First-principles data

With r2SCAN+rVV10, we obtain for a zero-bias MIM junction of FE Hf0.5Zr0.5O2(111) (Pca2_1) with Ru(0001) on both sides (6 cation planes thick, ordered alloy, hcp Ru strained to fit the film, abrupt single-domain model, polarization counted from cubic fluorite, with Sr in place of all the outermost cations and 1 O removed for each outermost cation at its top interface, polarized away from the top interface, polarity named as it started, at the interface that the polarization points away from) (remark: not checked against measurements; the film didn't stay uniform, so its phase and any polarization are only the starting ones; the film reconstructed here) a N_contacts/A for O(film)–Ru(electrode) of 8.8 per nm², a shortest contact distance between film O and electrode Ru atoms of 2.05 Å, an avg. contact length, film O to electrode Ru of 2.14 Å, a N_contacts/A for Sr(film)–Ru(electrode) of 30.9 per nm², a shortest contact distance between film Sr and electrode Ru atoms of 3.03 Å and an avg. contact length, film Sr to electrode Ru of 3.58 Å.